Calculated properties

CdPa₂NpO₈ (I4̄m2) | DFT-r2SCAN | Pa–O nearest-neighbor distance: 2.29 Å | Np–O nearest-neighbor distance: 2.34 Å | Cd–O nearest-neighbor distance: 2.41 Å
K3La3TiS8 (R-3m) | r2SCAN+rVV10 | Ti–S nearest-neighbor distance: 2.51 Å | La–S nearest-neighbor distance: 2.85 Å | K–S nearest-neighbor distance: 3.16 Å
Ca₆PdZn₂ (Immm) | DFT-r2SCAN | nearest-neighbour Zn–Zn distance: 2.41 Å | Ca–Zn nearest-neighbor distance: 2.99 Å | Ca–Pd nearest-neighbor distance: 3.04 Å
Sc4GaSnC2 (P-6m2) | DFT-r2SCAN | Sc–C nearest-neighbor distance: 2.26 Å | Sc–Ga nearest-neighbor distance: 3.03 Å | Sc–Sn nearest-neighbor distance: 3.20 Å